rev-vdW-DF2 gives the (001) surface plane of TiBiH (titanium bismuth hydride) (P4/nmm) a γ_surf of 0.22 J/m^2.
r2SCAN meta-GGA predicts that the (021) surface of Sr8LaZr7O24 (P-1) has a γ_surf of 1.10 J/m^2.
r2SCAN meta-GGA gives the (11-1) surface plane of NiGa₇Si₈O₂₈ (P1) (remark: may be polar) a γ_surf of 1.17 J/m^2.
r2SCAN meta-GGA gives the (331) surface plane of intermetallic Zr₆Ru₇Ga₁₇ (Fm-3m) a γ_surf of 1.72 J/m^2.
r2SCAN meta-GGA gives the (101) surface plane of Ag₂InBS₄ (I-4) a γ_surf of 0.31 J/m^2.
r2SCAN meta-GGA gives the (104) surface plane of Y₂NiAlGe₅ (yttrium nickel aluminum germanide) (Amm2) (spin polarisation off) a γ_surf of 1.19 J/m^2.
r2SCAN meta-GGA predicts that the (100) surface plane of Hf₅BN₄ (I4/m) has a γ_surf of 2.18 J/m^2.
r2SCAN meta-GGA predicts that the (100) surface plane of intermetallic TmFeAl (Amm2) has a γ_surf of 1.51 J/m^2.
r2SCAN meta-GGA gives the (01-13) surface plane of LaMg₆Ge₂ (lanthanum magnesium germanide) (P-3m1) a γ_surf of 0.63 J/m^2.
r2SCAN+rVV10 predicts that the (101) surface plane of Hf₃ZrN (hafnium zirconium nitride) (P2/m) has a γ_surf of 2.17 J/m^2.
r2SCAN+rVV10 gives the (010) surface plane of Mg₂CdSe₃ (magnesium cadmium selenide) (Cmc2₁) a γ_surf of 0.53 J/m^2.
r2SCAN+rVV10 gives the (101) surface plane of Mg₂Sn₂AsP₃ (C2) a γ_surf of 0.90 J/m^2.